Computed values

According to r2SCAN, Sr2Mg2P3 [C2/m] has a vibrational frequency with the highest IR intensity of 308 cm-1, an integrated molar absorption coefficient of the strongest IR band of 612 km/mol, a ΣI_IR of 3305 km/mol and a highest infrared-active longitudinal optical mode frequency of 381 cm-1. At the r2SCAN + SOC level, holes in BaTa2O3(AsO4)2 [R-3m] shows a (S²σ/τ)_max at T = 300 K of 17 ×10¹⁰ W/(m K² s), a (S²σ/τ)_max at T = 600 K of 17 ×10¹⁰ W/(m K² s) and a (S²σ/τ)_max at T = 900 K of 19 ×10¹⁰ W/(m K² s).